Calculated properties

crystal  space group  system  method  volume per atom [Å³/atom]
PbMg5S3Se3  Cm, No. 8  external pressure of 8 GPa  GGA-PBEsol  21.3
ordered In0.25Ga0.25Al0.5N  P-42m, No. 111  biaxially strained by -0.5% in the (001) plane  GGA-PBEsol  11.8
Al2S3  R3, No. 146  -  revPBE  22.8
TiSnSe4  P3m1  +1.5% uniaxial strain along [0001]  LDA  22.8